Computed values

[DFT-PBEsol] PbSnO3 (C2/m), (100) surface, 6.3 Å film: fraction of incident light absorbed by the unsupported film at 589 nm = 0.000 %, fraction of incident light absorbed by the unsupported film at 193 nm = 8.870 %
[HISS+SOC] HgPH3 (P2_1/m), nanosheet, 2 layers: fraction of incident light absorbed by the unsupported film at 589 nm = 0.000 %, fraction of incident light absorbed by the unsupported film at 193 nm = 10.10 %
[rVV10] ScTaO4 (scandium tantalum oxide) (P2/m), nanosheet, 1 layer: fraction of incident light absorbed by the unsupported film at 589 nm = 0.000 %, fraction of incident light absorbed by the unsupported film at 193 nm = 6.792 %
[DFT-r2SCAN] Ta2Nb (P-3m1), (10-10) surface, 16.1 Å film (remark: doubtful: two programs disagree under PBEsol): fraction of incident light absorbed by the unsupported film at 589 nm = 23.29 %
[rev-vdW-DF2] PtS2 (platinum sulfide) (P6_3mc), nanosheet, 4 layers: fraction of incident light absorbed by the unsupported film at 589 nm = 38.29 %, fraction of incident light absorbed by the unsupported film at 193 nm = 33.90 %